Calculated properties

compound & space group & case & method & result \\
\hline
yttrium carbide (Y₄C₅) & Pbam & Cl at infinite dilution & r2SCAN & enthalpy of solution of Cl substituting for C -2.63 eV; solution energy of Cl on the C site at saturation 1.77 eV; relaxation volume of Cl on the C site 2.7 Å3 \\
calcium arsenide (CaAs) & P6̄2m & - & r2SCAN+rVV10 & calculated smallest direct gap 1.23 eV \\
L12 Pt₃In & - & (211) face & r2SCAN & surface formation energy 1.64 J/m2 \\
Ba9Sc2Si6O24 & R-3 & (10-11) surface & r2SCAN & surface formation energy 0.97 J/m2 \\